Compound, Space group, Case, Method, Remark, Result
cubic PdFe2, "Fd-3m, #227", -, PBEsol, -, density of states within about 0.4 eV of the Fermi energy 0.867 states/eV per atom; spin polarization ratio near the Fermi energy -11.71 %; highest spin moment of any atom 2.241 Bohr magnetons
monoclinic Sn8Au2Pd3Ag, "Pm, #6", -, HSE06, -, calculated band-gap energy 0.00 eV
rhombohedral BiLaO3, "R-3, #148", -, r²SCAN, -, calculated widest band gap in the vicinity of the Fermi level 3.249 eV; calculated energy separation between the highest filled and lowest empty states 3.249 eV
InGaP2, R-3m, "(11-20) surface, 6.0 Å film", HISS+SOC, -, conduction band minimum below the vacuum level 4.58 eV
hexagonal Mg2Ba, "P6_3/mmc, #194", "(10-10)-oriented surface, 5.7 Å film", PBEsol, -, electron work function 2.50 eV
SrCuTeO6, P312, "neutral O vacancy, 27-atom cell, from the pure elements", r²SCAN+D3(BJ)-ATM, doubtful: it includes the strain energy of another functional's geometry, formation energy E_f 0.15 eV
rhombohedral CuPdF6, "R-3, #148", "Au_Cu defect, 1 in 4", PBEsol, -, density of states within about 0.4 eV of the Fermi energy 0.370 states/eV per atom; spin polarization ratio near the Fermi energy -74.24 %; M_tot per cell 4 Bohr magnetons; highest spin moment of any atom 0.715 Bohr magnetons
monoclinic In2Ag6Au3, "C2/m, #12", "(001)-oriented surface, 10.1 Å film", HSE06, doubtful: it includes the strain energy of another functional's geometry, specific surface energy 0.85 J/m^2